Q: What does harmonic transition-state theory on optB88-vdW//rev-vdW-DF2 give for the reaction Ti(N(CH3)2)4* → Ti(N(CH3)2)3* + N(CH3)2* on Si-terminated C54-TiSi2(111) precovered with 8.8 Si per nm² (supercell area of 1.82 nm²) (remark: the same calculation in rev-vdW-DF2 missed its lab check on clean surfaces' barriers; the barrier may be far too high, as the path may not begin at the reactant's lowest pose; the search may have missed a lower arrangement of the layer)?
A: The log10 of the forward rate constant in s⁻¹ (200 °C) is 7.2 and the log10 of the forward rate constant in s⁻¹ (300 °C) is 8.0.

Q: What does r2SCAN on HSE06 geometries give for the tungsten–yttrium complex (W$_\text{Hf}$–Y$_\text{Hf}$) in HfZrO$_{4}$ (Pc) (polar orthorhombic phase, Hf and Zr in alternate (001) planes, charge 0, spin 1/2, about C1 symmetry, nucleus: O with 1 W at 2.07 Å, 2 Zr at 2.17 to 2.33 Å and 1 Hf at 2.29 Å, 2.07 Å from the atom with the most spin)?
A: The quadrupole coupling eQVzz/h of ¹⁷O is -2.02 MHz and the net spin on the atom (in its Voronoi cell) is 0.040 electrons.

Task: estimate the PW6B95-D3(BJ)//ωB97X-D3(BJ) result for the gas-phase adduct of Sn(OH)$_{2}$Cl$_{2}$ with H$_{2}$O preceding protonolysis to Sn(OH)$_{3}$Cl and HCl (singlet spin state) (remark: not checked against measurements).
Answer: enthalpy at 298 K relative to the separated reactants -49.4 kJ/mol

Q: What does LAK on r2SCAN geometries give for a Zn atom (neighbours O at 1.88, 1.96 and 1.97 Å; nearest metal Zn at 2.87 Å; 2.32 Å from the defect) at an O vacancy with one H 4.1 Å away (charge 0; as H on metal; the missing O was bonded to 1 In, 1 Ga and 1 Zn; the metals nearest to the vacant site are In at 2.2 Å, Zn at 2.3 Å, In at 2.5 Å, Zn at 2.5 Å and Zn at 3.2 Å) in InGaZnO$_{4}$ (amorphous, quench rate = 3 K/ps) (remark: a learned potential made the glass; the structure isn't a minimum in HSE06; it may ionize in a larger cell; this form is never the stable one in HSE06)?
A: The net s spin on the atom (in its PAW sphere) is 0.008 electrons, the net p spin on the atom (in its PAW sphere) is 0.006 electrons and the net d spin on the atom (in its PAW sphere) is 0.008 electrons.

Q: What does RPBE on r2SCAN+rVV10 geometries give for a single Mn adatom on free-standing monolayer h-BN with one B monovacancy under 2% biaxial tensile strain (remark: the same calculation in r2SCAN+rVV10 missed its lab check)?
A: The energy relative to an adatom on the pristine sheet (at its deepest site) is -7.67 eV and the energy relative to an adatom on the pristine sheet (at the transition state for passing through) is -7.11 eV.

Task: estimate the ωB97M-V//r2SCAN+rVV10 result for the reaction Al(NMe3)2* + 3 F* → Al vacancy + AlF3(NMe3)2(g) at a top Al atom (originally bonded to 3 F and 3 O) on fluorinated alpha-Al$_{2}$O$_{3}$(0001), 10.2 F/nm² (after surface restructuring, in a cell of 1.37 nm²) (remark: not checked against measurements; a state may be metastable; the surface has many rebuilt forms, and lower ones may exist).
Answer: desorption energy of the etch product 3.79 eV

Task: estimate the r2SCAN+rVV10 result for a shorted capacitor of tetragonal (P4mm) PbTiO3 (001) between Pt(001) electrodes (17 cation planes thick, ending in PbO, fcc Pt strained to fit the film, abrupt single-domain model, with Ba in place of all the outermost cations at its top interface, polarized away from the top interface) (remark: not checked against measurements).
Answer: shift of the top interface's electron barrier from the stoichiometric interface's 0.25 eV

Task: estimate the RPBE on r2SCAN geometries result for molybdenum in an interstitial position in Ni$_{3}$Si (Pm$\bar{3}$m) (remark: not checked against measurements; it pushes an atom of Ni off its site).
Answer: solution energy (against bulk Mo) 4.26 eV

Task: estimate the HSE06 on r2SCAN geometries result for an O atom (bonded to 4 In; 3.24 Å from the defect) at an O vacancy (charge +2; the missing O was bonded to 2 In and 2 Zn; nearest metals Zn at 2.4 Å, In at 2.5 Å, Zn at 2.7 Å, In at 2.8 Å and Zn at 2.9 Å) in amorphous In-Zn oxide (In:Zn = 1:1) (remark: such values missed their lab check; a learned potential made the glass).
Answer: quadrupole coupling C_Q of ¹⁷O -1.81 MHz

Task: estimate the HSE06 (relaxed in HSE06) result for interstitial O in amorphous In-Ga-Zn oxide (In:Ga:Zn = 1:4:1) (at a site where it rests at charge 0 as a peroxide ion, with O bonded to Ga at 1.92 Å, Ga at 1.95 Å, and O bonded to Ga at 2.03 Å, Zn at 2.06 Å) (remark: a learned potential made the glass; not checked against measurements, and a related check on crystals missed; the RPA puts such levels lower in energy; one site in one model; includes a lasting rearrangement of the glass).
Answer: transition level below conduction band (0/-2) 1.23 eV

Task: estimate the ωB97M-V/SMD//B3LYP-D4 result for the aqueous cleavage of the Si-As bond of SiH2(OH)-AsH2 (a cluster model of arsenic-doped silicon) by OH⁻ with N(CH3)4⁺ (3 further explicit waters, etchant at 1 mol/L, its parts already together, associative path) (remark: this method missed its lab check).
Answer: Gibbs energy of the reactant complex relative to the separated reactants (25 °C) -22.1 kJ/mol, Gibbs energy of the first transition state relative to the separated reactants (Si-O forms and H transfer, 25 °C) 37.8 kJ/mol, Gibbs energy of the first intermediate relative to the separated reactants (adduct, 25 °C) -8.1 kJ/mol, Gibbs energy of the second intermediate relative to the separated reactants (with the bond broken and a new group on the center, 25 °C) -44.9 kJ/mol, Gibbs energy of the third transition state relative to the separated reactants (H transfer, 25 °C) -31.1 kJ/mol and Gibbs energy of the product complex relative to the separated reactants (25 °C) -79.5 kJ/mol

Task: estimate the PBE0-D3(BJ)/SMD//B3LYP-D4 result for B-O bond cleavage in B(OH)$_{2}$-OSi(OH)$_{3}$ (a borosilicate glass cluster model) by F⁻ in aqueous solution (4 extra explicit H2O, [etchant] = 1 M, associative pathway) (remark: this method missed its lab check).
Answer: Gibbs energy barrier at 25 °C (largest rise from the reactants or any minimum reached first) 64.0 kJ/mol and log10 of the Eyring rate per bond in s⁻¹ (25 °C, 1 mol/L of etchant) 1.6